Computed values

baddeleyite-type HfO2, W on the Hf site adjacent to Al on the Hf site, charge 0, spin 1/2, about C1 symmetry, nucleus: O with 1 W at 1.96 Å and 2 Hf at 2.13 to 2.17 Å, 1.96 Å from the atom with the most spin by r²SCAN on HSE06 geometries → quadrupolar coupling constant χ of oxygen-17 -3.53 MHz, integrated spin magnetization in the atom's Voronoi volume 0.045 electrons
periclase (MgO), missing Mg atom adjacent to N on the O site, charge +1, spin 1, about Cs symmetry, nucleus: O with 5 Mg at 2.00 to 2.07 Å, 2.97 Å from the atom with the most spin by r²SCAN on HSE06 geometries → quadrupolar coupling constant χ of oxygen-17 0.92 MHz, integrated spin magnetization in the atom's Voronoi volume 0.017 electrons